isolated neutral La–Os atom pair, pair energy minus the sum of the isolated-atom energies, lowest state found; scalar-relativistic ωB97M-V (remark: not checked against measurements); potential energy of interaction with the atoms 0.4 Å apart 8947.2 eV; potential energy of interaction with the atoms 0.45 Å apart 6222.6 eV; potential energy of interaction with the atoms 0.5 Å apart 4478.4 eV; potential energy of interaction with the atoms 0.6 Å apart 2464.1 eV; potential energy of interaction with the atoms 0.7 Å apart 1409.2 eV; potential energy of interaction with the atoms 0.8 Å apart 837.3 eV
isolated neutral Sc–Xe atom pair, pair energy minus the sum of the isolated-atom energies, lowest state found; scalar-relativistic r2SCAN (remark: not checked against measurements); potential energy of interaction with the atoms 3.25 Å apart 0.141 eV; potential energy of interaction with the atoms 3.5 Å apart 0.075 eV; potential energy of interaction with the atoms 3.75 Å apart 0.037 eV
Ge + Ge system (two neutral atoms in free space), pair energy minus the sum of the isolated-atom energies, lowest state found; scalar-relativistic CCSD(T) (remark: not checked against measurements); potential energy of interaction with the atoms 1.3 Å apart 24.42 eV; potential energy of interaction with the atoms 1.4 Å apart 14.82 eV; potential energy of interaction with the atoms 1.5 Å apart 8.513 eV; potential energy of interaction with the atoms 1.6 Å apart 4.361 eV; potential energy of interaction with the atoms 1.8 Å apart -0.039 eV; potential energy of interaction with the atoms 2 Å apart -1.948 eV
isolated neutral Li–Te atom pair, pair energy minus the sum of the isolated-atom energies, lowest state found; scalar-relativistic Hartree-Fock (remark: not checked against measurements); potential energy of interaction with the atoms 0.35 Å apart 915.4 eV; potential energy of interaction with the atoms 0.4 Å apart 658.2 eV; potential energy of interaction with the atoms 0.45 Å apart 490.8 eV; potential energy of interaction with the atoms 0.5 Å apart 376.1 eV; potential energy of interaction with the atoms 0.6 Å apart 228.5 eV; potential energy of interaction with the atoms 0.7 Å apart 140.1 eV
isolated neutral Ta–Ir atom pair, pair energy minus the sum of the isolated-atom energies, lowest state found; scalar-relativistic PBE0 (remark: not checked against measurements); potential energy of interaction with the atoms 0.45 Å apart 7415.0 eV; potential energy of interaction with the atoms 0.5 Å apart 5212.8 eV; potential energy of interaction with the atoms 0.6 Å apart 2628.6 eV; potential energy of interaction with the atoms 0.7 Å apart 1424.4 eV; potential energy of interaction with the atoms 0.8 Å apart 806.0 eV; potential energy of interaction with the atoms 0.9 Å apart 467.6 eV
isolated neutral K–Fe atom pair, pair energy minus the sum of the isolated-atom energies, lowest state found; scalar-relativistic PBE0 (remark: not checked against measurements); potential energy of interaction with the atoms 1.1 Å apart 43.20 eV; potential energy of interaction with the atoms 1.2 Å apart 28.11 eV; potential energy of interaction with the atoms 1.3 Å apart 18.34 eV; potential energy of interaction with the atoms 1.4 Å apart 12.09 eV; potential energy of interaction with the atoms 1.5 Å apart 8.196 eV; potential energy of interaction with the atoms 1.6 Å apart 5.621 eV
an isolated pair of neutral Mg and Bi atoms, lowest electronic state found, relative to the separate atoms; scalar-relativistic CCSD(T) (remark: not checked against measurements); potential energy of interaction with the atoms 0.8 Å apart 326.7 eV; potential energy of interaction with the atoms 0.9 Å apart 207.3 eV
isolated neutral Ar–Te atom pair, pair energy minus the sum of the isolated-atom energies, lowest state found; scalar-relativistic r2SCAN (remark: not checked against measurements); potential energy of interaction with the atoms 2 Å apart 3.851 eV; potential energy of interaction with the atoms 2.2 Å apart 2.157 eV; potential energy of interaction with the atoms 2.4 Å apart 1.501 eV; potential energy of interaction with the atoms 2.6 Å apart 0.894 eV; potential energy of interaction with the atoms 2.8 Å apart 0.452 eV; potential energy of interaction with the atoms 3 Å apart 0.217 eV
an isolated pair of neutral S and Zn atoms, lowest electronic state found, relative to the separate atoms; scalar-relativistic CCSD(T) (remark: not checked against measurements); potential energy of interaction with the atoms 0.2 Å apart 9094.0 eV; potential energy of interaction with the atoms 0.25 Å apart 5678.8 eV; potential energy of interaction with the atoms 0.3 Å apart 3683.9 eV; potential energy of interaction with the atoms 0.35 Å apart 2471.1 eV; potential energy of interaction with the atoms 0.4 Å apart 1724.8 eV; potential energy of interaction with the atoms 0.45 Å apart 1250.7 eV
isolated neutral N–Ar atom pair, pair energy minus the sum of the isolated-atom energies, lowest state found; scalar-relativistic PBE0 (remark: not checked against measurements); potential energy of interaction with the atoms 0.35 Å apart 859.8 eV; potential energy of interaction with the atoms 0.4 Å apart 619.4 eV; potential energy of interaction with the atoms 0.45 Å apart 463.0 eV; potential energy of interaction with the atoms 0.5 Å apart 356.8 eV; potential energy of interaction with the atoms 0.6 Å apart 219.4 eV; potential energy of interaction with the atoms 0.7 Å apart 129.3 eV
isolated neutral C–Zr atom pair, pair energy minus the sum of the isolated-atom energies, lowest state found; scalar-relativistic LDA (remark: not checked against measurements); potential energy of interaction with the atoms 0.4 Å apart 974.9 eV; potential energy of interaction with the atoms 0.45 Å apart 704.3 eV; potential energy of interaction with the atoms 0.5 Å apart 521.8 eV; potential energy of interaction with the atoms 0.6 Å apart 302.1 eV; potential energy of interaction with the atoms 0.7 Å apart 178.7 eV; potential energy of interaction with the atoms 0.8 Å apart 104.1 eV
isolated neutral Na–Ta atom pair, pair energy minus the sum of the isolated-atom energies, lowest state found; scalar-relativistic r2SCAN (remark: not checked against measurements; lacks spin-orbit coupling, which matters here); potential energy of interaction with the atoms 0.9 Å apart 140.3 eV; potential energy of interaction with the atoms 1 Å apart 92.66 eV; potential energy of interaction with the atoms 1.1 Å apart 62.28 eV; potential energy of interaction with the atoms 1.2 Å apart 41.04 eV; potential energy of interaction with the atoms 1.3 Å apart 26.98 eV; potential energy of interaction with the atoms 1.4 Å apart 17.88 eV